Simulation summary

Pt(001) on top of GeO2(110) (rutile structure); r²SCAN+rVV10 (remark: this method failed a lab check: a work of adhesion's change between two substrates); W_sep: 1.36 J/m²; adhesion work (no more than twice the surface energy of the metal): 1.36 J/m²; contact angle: 117 deg
MgAl2O4(110) deposited on trigonal Si3N4(10-10); r²SCAN+rVV10; W_sep: 3.14 J/m²; minimum atom–atom distance between film and substrate: 1.62 Å; interface dipole potential step ΔV: -1.95 eV